Ru at the Σ11 (113)[1-10] symmetric tilt grain boundary in fcc Ir, substituting on the most open Ir site, one solute atom per 0.86 nm²
functional: DFT-r2SCAN
remark: this method missed its lab check
impurity segregation energy with respect to the substitutional position in bulk Ir (negative = attractive): 0.06 eV